Relaxed structures from a DFT study of interstitial N at the threading edge (a-type) dislocation in AlN (P63mc)

They can include metastable forms and reference structures, such as a clean host or a free molecule. Learned potentials proposed many of the starting structures, and made any amorphous part.

The defect in the dipole's cell (Al340N341, charge -2, net moment 1 μB), relaxed in r2SCAN:
681
Lattice="26.4386 0 -0.0002 1.6211 26.9622 -0.0001 0 0 9.9566" pbc="T T T"
Al 19.338 16.477 -0.001
Al 16.435 16.702 0.006
Al 13.488 16.874 0
Al 18.078 19.363 0.017
Al 15.09 19.529 0.006
Al 16.926 22.119 0.004
Al 18.784 24.618 0.001
N 21.739 20.758 0.145
Al 20.175 21.894 0.124
Al 20.925 19.026 0.165
N 23.535 18.975 1.738
N 8.992 9.051 1.824
N 22.209 16.196 1.833
N 25.092 16.391 1.827
N 1.543 16.666 1.848
N 26.363 19.314 1.816
N 24.149 21.809 1.811
N 27.424 22.043 1.849
N 22.178 0.139 1.889
N 18.907 0.181 1.9
N 25.487 0.252 1.883
N 2.372 0.421 1.885
N 15.579 0.371 1.904
N 5.689 0.592 1.892
N 12.262 0.564 1.903
N 8.975 0.663 1.899
N 20.563 2.811 1.893
N 23.797 2.82 1.889
N 0.634 2.928 1.889
N 17.317 2.895 1.9
N 3.95 3.097 1.892
N 14.013 3.075 1.903
N 7.31 3.302 1.899
N 10.659 3.294 1.904
N 19.006 5.511 1.896
N 22.183 5.47 1.89
N 25.37 5.511 1.889
N 2.159 5.637 1.893
N 15.801 5.632 1.904
N 5.455 5.853 1.903
N 12.517 5.852 1.912
N 8.979 6.243 1.934
N 20.661 8.18 1.886
N 23.725 8.173 1.881
N 17.62 8.279 1.89
N 26.779 8.263 1.879
N 3.342 8.45 1.876
N 14.634 8.463 1.888
N 6.219 8.737 1.856
N 11.764 8.742 1.863
N 22.198 10.873 1.874
N 25.185 10.924 1.868
N 19.218 10.95 1.883
N 1.694 11.105 1.87
N 16.281 11.139 1.888
N 4.598 11.356 1.867
N 13.38 11.372 1.88
N 7.493 11.607 1.858
N 10.487 11.611 1.863
N 20.725 13.602 1.872
N 23.682 13.574 1.854
N 17.816 13.817 1.889
N 26.602 13.761 1.856
N 3.07 14.007 1.863
N 14.906 14.037 1.888
N 5.996 14.221 1.866
N 11.981 14.232 1.878
N 8.989 14.297 1.871
N 19.332 16.475 1.888
N 16.428 16.71 1.895
N 4.484 16.863 1.862
N 13.486 16.886 1.887
N 7.478 16.968 1.872
N 10.493 16.975 1.88
N 18.036 19.36 1.898
N 2.885 19.499 1.851
N 15.064 19.536 1.895
N 5.915 19.618 1.869
N 12.037 19.639 1.888
N 8.978 19.667 1.88
N 16.853 22.12 1.897
N 4.2 22.206 1.868
N 7.382 22.304 1.881
N 10.545 22.324 1.889
N 13.699 22.262 1.896
N 22.149 24.392 1.896
N 25.536 24.53 1.87
N 18.743 24.644 1.909
N 2.431 24.719 1.872
N 15.444 24.824 1.904
N 5.715 24.878 1.882
N 12.193 24.948 1.898
N 8.963 24.965 1.891
N 20.914 19.061 2.008
N 19.978 21.953 1.952
Al 22.489 20.534 2.196
Al 26.602 15.556 2.448
Al 25.017 18.186 2.399
Al 1.449 18.466 2.439
Al 25.85 21.06 2.407
Al 2.634 21.274 2.439
Al 23.876 23.573 2.425
Al 27.245 23.816 2.437
Al 22.175 1.941 2.468
Al 18.929 1.982 2.475
Al 25.451 2.042 2.467
Al 2.322 2.208 2.469
Al 15.634 2.157 2.481
Al 5.658 2.391 2.472
Al 12.308 2.363 2.48
Al 8.984 2.473 2.476
Al 20.585 4.605 2.477
Al 23.781 4.615 2.473
Al 0.569 4.717 2.474
Al 17.381 4.689 2.481
Al 3.844 4.881 2.477
Al 14.123 4.862 2.486
Al 7.208 5.09 2.499
Al 10.774 5.081 2.505
Al 19.109 7.307 2.484
Al 22.19 7.265 2.479
Al 25.279 7.306 2.477
Al 1.91 7.426 2.479
Al 16.058 7.426 2.489
Al 4.91 7.616 2.483
Al 13.071 7.618 2.491
Al 7.737 7.92 2.491
Al 10.248 7.924 2.497
Al 20.687 9.974 2.482
Al 23.705 9.966 2.475
Al 17.696 10.078 2.487
Al 26.71 10.058 2.473
Al 3.227 10.248 2.473
Al 14.754 10.266 2.487
Al 6.128 10.512 2.473
Al 11.855 10.52 2.481
Al 8.991 10.749 2.476
Al 19.219 12.741 2.486
Al 22.197 12.657 2.474
Al 25.185 12.71 2.465
Al 1.682 12.904 2.464
Al 16.3 12.944 2.489
Al 4.593 13.146 2.469
Al 13.389 13.164 2.485
Al 7.509 13.359 2.477
Al 10.472 13.363 2.483
Al 23.691 15.343 2.454
Al 20.707 15.379 2.481
Al 17.824 15.622 2.497
Al 3.064 15.805 2.459
Al 14.914 15.837 2.491
Al 6.003 15.997 2.471
Al 11.972 16.01 2.486
Al 8.988 16.069 2.479
Al 22.21 17.918 2.486
Al 19.402 18.276 2.55
Al 16.512 18.515 2.498
Al 4.426 18.651 2.459
Al 13.532 18.675 2.488
Al 7.457 18.751 2.471
Al 10.504 18.758 2.48
Al 18.415 21.141 2.487
Al 15.253 21.322 2.483
Al 5.813 21.402 2.458
Al 12.112 21.425 2.478
Al 8.969 21.452 2.471
Al 20.358 23.632 2.494
Al 17.059 23.891 2.478
Al 4.105 23.988 2.453
Al 13.796 24.048 2.478
Al 7.356 24.092 2.465
Al 10.575 24.113 2.473
Al 22.153 26.216 2.463
Al 25.471 26.319 2.456
Al 18.825 26.412 2.479
Al 2.363 26.501 2.458
Al 15.51 26.611 2.479
Al 5.681 26.667 2.464
Al 12.224 26.744 2.476
Al 8.965 26.762 2.47
N 22.798 20.587 4.215
N 7.706 7.833 4.344
N 10.278 7.832 4.348
N 8.992 10.719 4.333
N 25.197 12.687 4.35
N 23.696 15.315 4.33
N 26.624 15.523 4.333
N 3.083 15.78 4.348
N 22.176 17.895 4.332
N 25.056 18.132 4.272
N 1.469 18.441 4.329
N 25.903 21.066 4.329
N 23.885 23.631 4.349
N 18.924 2.011 4.387
N 22.178 1.969 4.38
N 25.456 2.072 4.376
N 2.326 2.24 4.378
N 15.629 2.187 4.392
N 5.663 2.421 4.387
N 12.298 2.395 4.396
N 8.982 2.499 4.392
N 20.586 4.62 4.381
N 23.783 4.631 4.377
N 0.568 4.736 4.377
N 17.382 4.706 4.387
N 3.841 4.904 4.383
N 14.124 4.883 4.393
N 7.222 5.123 4.393
N 10.75 5.117 4.399
N 19.113 7.303 4.377
N 22.191 7.265 4.373
N 25.276 7.305 4.369
N 1.897 7.419 4.366
N 16.071 7.415 4.378
N 4.88 7.592 4.361
N 13.102 7.591 4.371
N 20.684 9.959 4.37
N 23.708 9.953 4.364
N 26.717 10.042 4.361
N 17.689 10.058 4.376
N 3.235 10.226 4.361
N 14.748 10.242 4.376
N 6.134 10.483 4.354
N 11.851 10.489 4.362
N 22.196 12.634 4.359
N 19.205 12.713 4.372
N 1.702 12.877 4.353
N 16.286 12.918 4.379
N 4.61 13.121 4.356
N 13.375 13.138 4.373
N 7.519 13.336 4.353
N 10.465 13.341 4.358
N 20.693 15.341 4.36
N 17.814 15.595 4.387
N 14.9 15.811 4.381
N 6.016 15.98 4.356
N 11.963 15.991 4.372
N 8.989 16.054 4.363
N 19.394 18.249 4.417
N 16.498 18.491 4.391
N 4.435 18.639 4.352
N 7.459 18.745 4.364
N 13.522 18.661 4.382
N 10.5 18.751 4.374
N 18.304 21.14 4.39
N 2.647 21.281 4.352
N 15.223 21.326 4.394
N 5.816 21.409 4.365
N 12.101 21.43 4.384
N 8.967 21.459 4.375
N 20.388 23.68 4.407
N 17.04 23.931 4.4
N 27.254 23.851 4.353
N 4.111 24.014 4.365
N 7.358 24.111 4.375
N 10.572 24.131 4.383
N 13.786 24.07 4.391
N 22.151 26.256 4.385
N 18.823 26.442 4.395
N 25.477 26.356 4.371
N 2.37 26.538 4.37
N 15.498 26.648 4.394
N 5.686 26.698 4.377
N 8.966 26.787 4.383
N 12.218 26.77 4.389
Al 24.097 21.779 4.848
Al 22.172 0.149 4.949
Al 25.48 0.27 4.948
Al 5.441 5.861 4.939
Al 12.535 5.856 4.946
Al 8.988 6.296 4.863
Al 8.992 8.993 4.946
Al 26.611 13.749 4.948
Al 25.088 16.386 4.923
Al 1.543 16.651 4.937
Al 23.527 18.981 4.864
Al 20.965 19.237 4.91
Al 26.333 19.293 4.91
Al 2.869 19.49 4.941
Al 27.408 22.053 4.921
Al 4.19 22.217 4.945
Al 22.132 24.396 4.947
Al 25.513 24.534 4.929
Al 2.419 24.739 4.942
Al 18.902 0.19 4.961
Al 2.369 0.446 4.952
Al 15.588 0.378 4.969
Al 5.689 0.613 4.957
Al 12.267 0.581 4.966
Al 8.978 0.678 4.961
Al 20.561 2.82 4.96
Al 23.794 2.833 4.955
Al 0.63 2.948 4.955
Al 17.318 2.907 4.964
Al 3.947 3.121 4.955
Al 14.019 3.091 4.965
Al 7.311 3.325 4.953
Al 10.662 3.315 4.957
Al 19.011 5.516 4.964
Al 22.183 5.477 4.961
Al 25.365 5.521 4.957
Al 2.147 5.647 4.953
Al 15.814 5.638 4.962
Al 20.662 8.178 4.968
Al 23.723 8.173 4.963
Al 17.625 8.272 4.972
Al 26.774 8.259 4.961
Al 3.334 8.437 4.962
Al 14.644 8.447 4.973
Al 6.222 8.703 4.956
Al 11.761 8.707 4.963
Al 19.213 10.942 4.974
Al 22.197 10.868 4.967
Al 25.189 10.918 4.96
Al 1.701 11.092 4.958
Al 16.277 11.126 4.975
Al 4.609 11.336 4.959
Al 13.372 11.351 4.972
Al 7.505 11.58 4.962
Al 10.478 11.584 4.967
Al 20.719 13.597 4.973
Al 23.683 13.573 4.956
Al 17.812 13.811 4.979
Al 3.081 13.99 4.952
Al 14.899 14.022 4.977
Al 6.008 14.204 4.96
Al 11.973 14.215 4.973
Al 8.991 14.283 4.966
Al 22.2 16.211 4.962
Al 19.35 16.487 4.995
Al 16.436 16.703 4.983
Al 4.487 16.851 4.953
Al 13.488 16.874 4.979
Al 7.48 16.96 4.963
Al 10.494 16.967 4.971
Al 18.066 19.368 5.005
Al 15.081 19.531 4.985
Al 5.909 19.616 4.957
Al 12.045 19.636 4.976
Al 8.978 19.666 4.967
Al 20.001 21.851 5.008
Al 16.859 22.132 4.996
Al 7.379 22.313 4.958
Al 10.548 22.331 4.968
Al 13.706 22.268 4.978
Al 18.77 24.621 4.984
Al 15.456 24.839 4.973
Al 5.712 24.897 4.953
Al 8.965 24.98 4.961
Al 12.199 24.961 4.967
N 23.606 18.971 6.737
N 6.219 8.737 6.834
N 11.764 8.743 6.841
N 8.992 9.051 6.802
N 25.185 10.924 6.847
N 1.695 11.104 6.848
N 4.599 11.355 6.846
N 7.494 11.607 6.837
N 10.488 11.611 6.841
N 23.683 13.577 6.833
N 26.606 13.757 6.834
N 3.071 14.006 6.842
N 5.997 14.22 6.844
N 8.99 14.297 6.849
N 22.217 16.207 6.82
N 25.104 16.382 6.802
N 1.548 16.664 6.827
N 4.487 16.863 6.84
N 21.029 19.225 6.837
N 26.386 19.309 6.793
N 2.895 19.5 6.828
N 5.92 19.619 6.847
N 24.117 21.792 6.773
N 20.024 21.962 6.848
N 27.425 22.045 6.825
N 4.201 22.207 6.846
N 25.531 24.52 6.846
N 22.178 0.139 6.866
N 18.907 0.181 6.878
N 25.486 0.249 6.861
N 2.372 0.421 6.863
N 15.579 0.37 6.883
N 5.689 0.592 6.871
N 12.262 0.565 6.881
N 8.976 0.663 6.878
N 20.563 2.811 6.871
N 23.797 2.82 6.867
N 0.634 2.927 6.867
N 17.317 2.895 6.879
N 3.95 3.097 6.871
N 14.013 3.075 6.882
N 7.31 3.301 6.878
N 10.66 3.294 6.882
N 19.006 5.511 6.874
N 22.183 5.471 6.869
N 25.37 5.511 6.867
N 2.159 5.636 6.872
N 15.801 5.633 6.882
N 5.455 5.853 6.881
N 12.517 5.853 6.89
N 8.979 6.243 6.912
N 20.662 8.181 6.864
N 23.725 8.173 6.86
N 17.621 8.281 6.869
N 26.779 8.262 6.857
N 3.342 8.449 6.855
N 14.635 8.465 6.867
N 22.199 10.874 6.853
N 19.22 10.955 6.862
N 16.284 11.145 6.867
N 13.381 11.373 6.859
N 20.729 13.611 6.851
N 17.826 13.834 6.869
N 14.91 14.041 6.866
N 11.983 14.233 6.857
N 19.367 16.522 6.881
N 16.44 16.719 6.872
N 13.493 16.886 6.866
N 7.48 16.968 6.85
N 10.496 16.975 6.859
N 18.066 19.386 6.887
N 15.08 19.536 6.875
N 12.044 19.638 6.867
N 8.981 19.667 6.858
N 16.87 22.123 6.896
N 7.383 22.304 6.859
N 10.547 22.323 6.869
N 13.705 22.261 6.879
N 22.154 24.396 6.872
N 18.746 24.643 6.891
N 2.43 24.718 6.85
N 15.445 24.825 6.882
N 5.716 24.878 6.86
N 12.194 24.947 6.877
N 8.963 24.965 6.869
Al 22.664 20.515 7.26
Al 22.176 1.942 7.446
Al 25.451 2.041 7.444
Al 2.322 2.208 7.447
Al 25.186 12.71 7.443
Al 1.685 12.901 7.443
Al 4.594 13.145 7.447
Al 23.698 15.347 7.433
Al 26.611 15.548 7.426
Al 3.069 15.804 7.437
Al 6.006 15.997 7.449
Al 22.22 17.954 7.399
Al 25.063 18.162 7.386
Al 1.467 18.465 7.418
Al 4.432 18.651 7.437
Al 7.461 18.751 7.449
Al 25.864 21.055 7.361
Al 2.637 21.274 7.414
Al 5.815 21.402 7.436
Al 8.971 21.452 7.449
Al 23.875 23.575 7.395
Al 27.245 23.817 7.414
Al 4.105 23.989 7.431
Al 7.356 24.092 7.443
Al 22.155 26.219 7.44
Al 25.47 26.315 7.429
Al 2.363 26.501 7.435
Al 5.681 26.667 7.442
Al 8.965 26.762 7.449
Al 18.929 1.982 7.453
Al 15.634 2.157 7.459
Al 5.658 2.391 7.45
Al 12.308 2.363 7.459
Al 8.984 2.473 7.455
Al 20.585 4.606 7.455
Al 23.781 4.615 7.452
Al 0.569 4.716 7.452
Al 17.381 4.689 7.46
Al 3.844 4.881 7.455
Al 14.123 4.862 7.464
Al 7.208 5.09 7.477
Al 10.774 5.081 7.484
Al 19.109 7.308 7.462
Al 22.19 7.266 7.457
Al 25.279 7.306 7.455
Al 1.91 7.426 7.457
Al 16.059 7.427 7.467
Al 4.91 7.616 7.461
Al 13.072 7.619 7.469
Al 7.738 7.919 7.47
Al 10.248 7.924 7.475
Al 20.688 9.975 7.46
Al 23.705 9.966 7.454
Al 17.697 10.081 7.466
Al 26.71 10.058 7.452
Al 3.228 10.246 7.452
Al 14.756 10.269 7.465
Al 6.129 10.512 7.451
Al 11.856 10.52 7.459
Al 8.992 10.75 7.454
Al 19.224 12.748 7.464
Al 22.198 12.66 7.452
Al 16.308 12.953 7.466
Al 13.393 13.166 7.463
Al 7.51 13.358 7.456
Al 10.474 13.364 7.461
Al 20.719 15.389 7.464
Al 17.846 15.649 7.469
Al 14.925 15.842 7.467
Al 11.977 16.011 7.464
Al 8.991 16.069 7.457
Al 19.506 18.371 7.461
Al 16.542 18.522 7.474
Al 13.544 18.676 7.466
Al 10.509 18.759 7.458
Al 18.468 21.161 7.471
Al 15.265 21.321 7.467
Al 12.116 21.425 7.459
Al 20.378 23.632 7.451
Al 17.062 23.898 7.461
Al 13.798 24.048 7.458
Al 10.576 24.113 7.452
Al 18.827 26.412 7.459
Al 15.51 26.611 7.458
Al 12.225 26.743 7.454
N 22.936 20.687 9.153
N 25.276 7.306 9.347
N 1.898 7.42 9.344
N 4.88 7.592 9.34
N 13.102 7.591 9.349
N 7.706 7.833 9.322
N 10.278 7.832 9.326
N 20.685 9.96 9.348
N 23.708 9.954 9.342
N 26.717 10.043 9.339
N 3.235 10.226 9.339
N 6.134 10.483 9.332
N 11.851 10.489 9.341
N 8.993 10.719 9.311
N 22.197 12.637 9.337
N 19.207 12.717 9.35
N 25.197 12.689 9.328
N 1.702 12.877 9.331
N 4.611 13.121 9.334
N 7.519 13.336 9.331
N 10.465 13.341 9.337
N 20.699 15.348 9.339
N 23.7 15.322 9.308
N 26.626 15.523 9.311
N 3.085 15.779 9.326
N 6.017 15.98 9.334
N 11.964 15.992 9.349
N 8.989 16.055 9.341
N 22.175 17.925 9.272
N 25.065 18.134 9.258
N 1.473 18.442 9.308
N 4.438 18.639 9.331
N 7.461 18.745 9.343
N 25.921 21.072 9.291
N 2.652 21.281 9.328
N 5.819 21.409 9.343
N 23.907 23.657 9.325
N 27.259 23.855 9.332
N 4.112 24.014 9.343
N 25.483 26.369 9.345
N 2.372 26.54 9.348
N 18.925 2.013 9.365
N 22.18 1.973 9.358
N 25.458 2.077 9.353
N 2.327 2.242 9.356
N 15.63 2.186 9.37
N 5.663 2.421 9.365
N 12.3 2.393 9.374
N 8.983 2.498 9.37
N 20.586 4.622 9.359
N 23.783 4.633 9.355
N 0.568 4.738 9.355
N 17.382 4.706 9.365
N 3.841 4.905 9.361
N 14.124 4.883 9.371
N 7.222 5.123 9.371
N 10.751 5.116 9.377
N 19.113 7.304 9.355
N 22.191 7.266 9.351
N 16.072 7.415 9.356
N 17.689 10.059 9.354
N 14.748 10.242 9.354
N 16.285 12.918 9.356
N 13.375 13.139 9.351
N 17.809 15.595 9.356
N 14.901 15.813 9.358
N 19.416 18.257 9.359
N 16.511 18.493 9.366
N 13.529 18.663 9.36
N 10.503 18.752 9.352
N 18.452 21.139 9.392
N 15.262 21.322 9.373
N 12.113 21.429 9.363
N 8.971 21.459 9.353
N 20.414 23.69 9.38
N 17.057 23.926 9.377
N 7.359 24.111 9.353
N 10.575 24.13 9.361
N 13.793 24.067 9.369
N 22.157 26.266 9.363
N 18.827 26.443 9.374
N 15.502 26.643 9.373
N 5.687 26.699 9.355
N 8.967 26.786 9.362
N 12.22 26.768 9.368
Al 8.988 6.296 9.842
Al 23.538 18.976 9.846
Al 18.904 0.192 9.939
Al 22.175 0.156 9.928
Al 25.484 0.277 9.926
Al 2.37 0.447 9.931
Al 15.59 0.377 9.947
Al 5.69 0.613 9.935
Al 12.269 0.578 9.944
Al 8.98 0.677 9.939
Al 20.561 2.821 9.938
Al 23.796 2.836 9.934
Al 17.319 2.907 9.942
Al 0.631 2.95 9.933
Al 3.948 3.121 9.933
Al 14.019 3.09 9.943
Al 7.311 3.325 9.931
Al 10.663 3.314 9.935
Al 19.011 5.517 9.942
Al 22.183 5.478 9.939
Al 25.365 5.522 9.935
Al 2.147 5.648 9.932
Al 15.814 5.638 9.941
Al 5.441 5.861 9.917
Al 12.535 5.856 9.924
Al 20.663 8.179 9.946
Al 23.723 8.174 9.941
Al 17.625 8.273 9.95
Al 26.775 8.26 9.939
Al 3.334 8.437 9.94
Al 6.222 8.703 9.934
Al 11.762 8.707 9.941
Al 8.992 8.993 9.924
Al 22.198 10.87 9.945
Al 25.189 10.919 9.938
Al 1.701 11.092 9.937
Al 4.609 11.336 9.938
Al 7.505 11.58 9.941
Al 10.478 11.584 9.945
Al 23.684 13.576 9.935
Al 26.612 13.749 9.928
Al 3.082 13.99 9.931
Al 6.008 14.203 9.939
Al 8.991 14.284 9.944
Al 22.208 16.226 9.93
Al 25.094 16.385 9.909
Al 1.545 16.651 9.916
Al 4.488 16.851 9.932
Al 7.481 16.96 9.942
Al 10.495 16.967 9.949
Al 26.341 19.298 9.892
Al 2.872 19.491 9.922
Al 5.911 19.616 9.935
Al 8.981 19.666 9.945
Al 24.22 21.857 9.882
Al 27.423 22.057 9.903
Al 4.194 22.218 9.924
Al 7.382 22.313 9.936
Al 10.554 22.33 9.945
Al 22.145 24.412 9.929
Al 25.527 24.56 9.913
Al 2.423 24.743 9.921
Al 5.713 24.897 9.931
Al 8.967 24.979 9.939
Al 12.203 24.958 9.945
Al 14.644 8.448 9.951
Al 19.214 10.944 9.952
Al 16.276 11.126 9.953
Al 13.372 11.351 9.95
Al 20.722 13.601 9.952
Al 17.81 13.81 9.955
Al 14.899 14.022 9.955
Al 11.973 14.216 9.951
Al 12.049 19.635 9.954
Al 13.727 22.265 9.953
Al 15.465 24.831 9.952
